Computed values

crystal; system; theory; remark; result
clean (100)-oriented TiN surface; "reaction [C3H4F3S]* + MoCl5 → Cl* + [C3H4F3S]MoCl4 at a full inhibitor layer of CF3C2H4SH (bound by CF3C2H4SH → C3H4SF3* + ½ H2; 5.6 per nm²), less one molecule per cell,, 1.78 nm² supercell"; r2SCAN+rVV10; "not checked against measurements; other bonds change too"; net reaction energy with reactants and products at infinite separation -0.06 eV
amorphous SiO2 surface bearing 4.1 OH groups per nm²; "reaction O-H* + Ru(EtCp)2 → O-Ru(EtCp)* + EtCpH (Ru(EtCp)2 = bis(ethylcyclopentadienyl)ruthenium) at a full inhibitor layer of pivalic acid (bound by tBuCOOH + OH* → C5H9O2* + H2O; 2.8 per nm²), less one molecule per cell,, surface cell area 1.45 nm², p = 10 Pa"; transition-state theory on optB88-vdW//r2SCAN+rVV10; "not checked against measurements; an unconfirmed saddle; one patch of a glass that a learned potential made; the slab has a lower form; with estimated vibrations"; log10 of the reaction probability at 250 °C -15.2
a-HfO2 with 6.7 F/nm²; tricarbonyl(2,3-dimethylbutadiene)ruthenium adsorbed, surface cell area 1.19 nm², p = 10 Pa; transition-state theory on rev-vdW-DF2//r2SCAN+rVV10; "not checked against measurements; one patch of a glass that a learned potential made; the slab has a lower form"; log10 θeq of the intact molecule at 250 °C, neglecting reactions -7.1
pristine Cu(111); "reaction HfCl4 → HfCl3* + Cl* at a full inhibitor layer of CF3C2H4SH (bound by CF3C2H4SH → C3H4SF3* + ½ H2; 6.1 per nm²), surface cell area 1.48 nm², p = 10 Pa"; transition-state theory on rev-vdW-DF2//r2SCAN+rVV10; "not checked against measurements; a higher saddle may lie on the way; a surface atom is drawn up, over an unknown barrier; an unconfirmed saddle; the product can fall back, so it assumes a further step that takes 1 s; with estimated vibrations"; "log10 of net reaction events per site per second at 150 °C, disregarding competing reactions -45.8; log10 of net reaction events per site per second at 250 °C, disregarding competing reactions -39.4; log10 of net reaction events per site per second at 350 °C, disregarding competing reactions -35.0"
pristine W(110); "reaction SiH3(NSi2H6) → SiH2(NSi2H6)* + H* at a full inhibitor layer of aniline (bound by aniline → C6H6N* + ½ H2; 2.7 per nm²), less one molecule per cell,, surface cell area 1.48 nm², p = 10 Pa"; transition-state theory on optB88-vdW//r2SCAN+rVV10; "not checked against measurements; from a constrained structure, not a true saddle; with estimated vibrations"; "log10 of net reaction events per site per second at 150 °C, disregarding competing reactions 4.4; log10 of net reaction events per site per second at 250 °C, disregarding competing reactions 4.3; log10 of net reaction events per site per second at 350 °C, disregarding competing reactions 4.3"
pristine Ru(0001); "tetrakis(dimethylamido)hafnium adsorbed on a full inhibitor layer of 1,2-ethanedithiol (bound by ethanedithiol → C2H5S2* + ½ H2; 3.2 per nm²), less one molecule per cell,, 1.57 nm² supercell"; transition-state theory on r2SCAN+rVV10; "not checked against measurements; with estimated vibrations"; "Arrhenius desorption activation energy of the intact molecule at 250 °C 1.02 eV; base-10 logarithm of the Arrhenius A factor for non-dissociative desorption in s⁻¹ at 250 °C 19.1; log10 k_des (k_des in s⁻¹) for desorption of the intact molecule at 150 °C 6.9; log10 k_des (k_des in s⁻¹) for desorption of the intact molecule at 250 °C 9.2; log10 k_des (k_des in s⁻¹) for desorption of the intact molecule at 350 °C 10.8"
a-MoO3 surface (4.1 OH nm⁻²) representing the native oxide of molybdenum; "reaction O-H* + Hf(NMe2)4 → O-Hf(NMe2)3* + HNMe2 (Hf(NMe2)4 = tetrakis(dimethylamido)hafnium) at a full inhibitor layer of 3-hexyne (bound by hexyne + H* → C6H11*; 2.7 per nm²), less one molecule per cell,, surface cell area 1.46 nm², p = 10 Pa"; transition-state theory on HSE06-D3(BJ)//r2SCAN+rVV10; "not checked against measurements; a surface atom is drawn up, over an unknown barrier; from a constrained structure, not a true saddle; one patch of a glass that a learned potential made; with estimated vibrations"; "log10(k/s⁻¹) from the adsorbed state at 250 °C 12.7; common logarithm of the rate coefficient for the reverse process (per second) at 250 °C 5.2; log10 of the reaction probability at 250 °C 0.0"
OH-covered wurtzite CoO(0001) (5.7 bridging OH/nm²) as a model for the native oxide on Co; reaction O-H* + Hf(NO3)4 → O-Hf(NO3)3* + HNO3, surface cell area 1.40 nm², p = 10 Pa; transition-state theory on r2SCAN+rVV10; "this method missed its lab check on sticking probabilities; a lower path may exist; includes a rearrangement of the surface; the adsorbed molecule has a nearly broken bond; with estimated vibrations"; "log10 of net reaction events per site per second at 150 °C, disregarding competing reactions -3.8; log10 of net reaction events per site per second at 250 °C, disregarding competing reactions -0.9; log10 of net reaction events per site per second at 350 °C, disregarding competing reactions 1.0; log10 of net reaction events per site per second at 450 °C, disregarding competing reactions 2.4"
Mo(110) surface covered by half a monolayer of oxygen on triply coordinated sites in a (2×1) pattern; reaction Ru(tmm)(CO)3 → Ru(tmm)(CO)2* + CO* (Ru(tmm)(CO)3 = tricarbonyl(trimethylenemethane)ruthenium), 1.12 nm² supercell; RPBE//r2SCAN+rVV10; "r2SCAN+rVV10 missed its lab check on barriers; a lower, reacted state exists"; activation energy from the adsorbed state 0.22 eV
amorphous Al2O3 (7.2 OH per nm²) that has undergone O-H* + MoO2Br2 → O-MoO2Br* + HBr; reaction MoO2Br* + H2 → MoHO2* + HBr, surface cell area 1.11 nm², p = 10 Pa; transition-state theory on r2SCAN+rVV10; "not checked against measurements; one patch of a glass that a learned potential made; the slab has a lower form"; "log10 of net reaction events per site per second at 150 °C, disregarding competing reactions -16.1; log10 of net reaction events per site per second at 250 °C, disregarding competing reactions -12.5; log10 of net reaction events per site per second at 350 °C, disregarding competing reactions -10.1; log10 of net reaction events per site per second at 450 °C, disregarding competing reactions -8.3"